We ran DFT-PBEsol on a (010)-oriented surface of Nb₅Mo in No. 65 (6.8 Å thin film) and found that its average nearest-neighbor distance ⟨d_NN⟩ is 2.739 Å, its distance between the top and bottom atomic planes of the slab is 4.489 Å and its smallest interatomic separation is 2.711 Å. When a (010)-oriented surface of Hf₂TiMoSi₂ in No. 11 (10.5 Å thin film) is calculated with DFT-HSE06, the vacuum work function is 3.79 eV. We ran DFT-HSE06 on a (100)-oriented surface of YSc₂Sb₃ in No. 139 (8.4 Å thin film) and found that its vacuum work function is 4.07 eV. When a (101)-oriented surface of V₃Cr₂Ru in No. 123 (5.5 Å thin film) is calculated with DFT-PBEsol, the D(E) averaged from about 0.2 eV below to about 0.2 eV above E_F is 1.044 states/eV per atom.